Simulation summary

According to r2SCAN, Na5Hf3Ti4Te14 (0001) (R-3m, No. 166) has a surface energy γ of 0.06 J m⁻².
According to r2SCAN, Zr3Ti3Cr6Ge5Si (11-20) (P-62m, No. 189) has a surface energy γ of 2.04 J m⁻².
At the r2SCAN level, LiBe4In4Al5Si6N20 (010) (Pc, No. 7) shows a surface energy γ of 1.77 J m⁻².
At the r2SCAN level, PdTiO4 (031) (Pmn21, No. 31) (remark: may be polar) shows a surface energy γ of 1.42 J m⁻².
According to r2SCAN, Mn9FeZnAl4B10 (013) (Amm2, No. 38) has a surface energy γ of 2.20 J m⁻².
According to r2SCAN, Ti4As3 (110) (I-43d, No. 220) has a surface energy γ of 1.53 J m⁻².
According to r2SCAN, Ca2La3V3O13 (10-10) (P63/m, No. 176) (remark: perhaps lowered by a distortion) has a surface energy γ of 0.84 J m⁻².
According to r2SCAN, NaBaTaTcO6 (211) (F-43m, No. 216) (remark: may be polar) has a surface energy γ of 1.41 J m⁻².